DFT results

With r2SCAN meta-GGA, we obtain for monoclinic Mg3Ta2O8(0 1 0) (C2/c, no. 15) (terminated by 2 Mg, with 2 O beneath) a vertical relaxation of surface magnesium (negative towards the centre of the slab) of -0.81 Å.
With r²SCAN+rVV10 with HSE06 band edges, we obtain for an As substitutional on Se in monoclinic SrTeSe2 (Pm, no. 6) (2c position, (x, y, z) = (-0.01, 0.25, 0.65), growth chemical potentials minimizing the defect's E_form) a midgap formation energy of 0.98 eV.
With r²SCAN+rVV10, we obtain for the (101) surface of Cd2SnGeAs4 (I-4) (ending in half a plane of As over Cd, As and Sn and, on the other side, ending in half a plane of As over Cd) a mean specific surface energy of 0.78 J/m^2 and a mean tensile surface stress averaged over in-plane directions of 1.7 N/m.
Calculations on a nitrogen–boron divacancy in h-BN (P6_3/mmc, no. 194) with HSE06 hybrid DFT (remark: the host may rearrange around v_B–v_N(-2)) yield a (-/2-) charge transition level above the VBM of 4.11 eV and a (-/2-) charge transition level below the CBM of 1.44 eV.
With HSE06 hybrid DFT, we obtain for interstitial Cu in Cu3PS4 (Pmn21) a (+/-) charge transition level above the VBM of 1.58 eV and a (+/-) charge transition level below the CBM of 0.66 eV.
With r²SCAN with HSE06 band edges, we obtain for interstitial Y in monoclinic Y2O3 (C2/m) a free-to-bound emission linewidth at room temperature (hole capture in charge state +2) of 0.55 eV.
With r2SCAN meta-GGA, we obtain for a dilute Ti solute in Pt (Fm-3m) (remark: it replaces Pt) a ΔH_sol (elemental solute reference) of -4.14 eV, an E_sol at the solubility limit of 0.25 eV, a volume change ΔV of -0.8 Å³ per solute atom and an E_bind of the solute with its most strongly bound neighboring vacancy of -0.14 eV.
Calculations on a neutral Ta vacancy in Ta5Ge3 (I4/mcm) (site 4c at 0 0 0, Ta-rich) with r2SCAN meta-GGA yield a formation energy E_f of 1.4 eV.